{"compound": "Ge-doped t-ZrO2 (P42/nmc, 6.25% Ge on cation sites)", "system": "film constrained in plane to the (111) net of the polar phase, biaxially strained by +1%, own lowest-energy orientation, alloy modeled by one Zr30Ge2O64 SQS", "method": "HSE06 on r2SCAN+rVV10 geometries", "remark": "the same calculation in r2SCAN+rVV10 missed its lab check", "film energy relative to the polar orthorhombic phase (Pca2_1) film [meV per formula unit]": -10.6}
{"compound": "Ru(0001) whose terrace holds 4.0 F atoms per nm²", "system": "etch step *RuO + *F → RuOF(g) (the Ru is an adatom, and takes F from the terrace), cell area 1.01 nm²", "method": "r2SCAN+rVV10", "remark": "not checked against measurements; a higher saddle may lie on the way; the open-shell product is less sure", "maximum energy climb along the path through desorption, from any state to a later one [eV]": 4.63}
{"compound": "SiH* → H* + Si* on CO-precovered Rh(111) (7.9 CO/nm²)", "system": "A = 1.01 nm²", "method": "RPBE//rev-vdW-DF2", "remark": "not checked against measurements", "reaction energy with each species adsorbed separately [eV]": 0.27}
{"compound": "the gas-phase dissociative ionization e⁻ + SnF4(NMe3) → SnF4⁺ + NMe3 + 2 e⁻", "method": "B2GP-PLYP-D3(BJ)//ωB97X-D3(BJ)", "remark": "not checked against measurements", "thermochemical threshold at 0 K [eV]": 15.78}